{"compound": "Ca2Pd", "space_group": "P31m", "system": "Ni substituting for Pd (site 2 of 2), 1 in 9", "method": "DFT-r2SCAN", "density of states within about 0.4 eV of the Fermi energy [states/eV per atom]": 0.471}
{"compound": "orthorhombic La₅Ru₂Sn", "space_group": "#69", "method": "HSE12s", "density of states within about 0.4 eV of the Fermi energy [states/eV per atom]": 0.765}